DFT results

GeSi₃C₃Sn (space group Cm), (100) in-plane biaxial strain of +0.5% | LAK | DOS within ~0.2 eV of EF 0.043 states/eV per atom